{"formula": "silanol-terminated α-quartz SiO2(0001) slab (geminal SiOH: 9.7 nm⁻²)", "case": "N atom (in a molecule with no bond to the surface; bonded to 2 H and 2 C; donating 2 H bonds to O) of intact adsorbed HNMe2, θ = 0.70 nm⁻²", "xc": "HSE06 ΔSCF on r2SCAN+rVV10 geometries", "remark": "not checked against measurements", "core-level N 1s binding-energy shift (relative to N bonded to H and 2 C in gaseous HNMe2) [eV]": 1.93}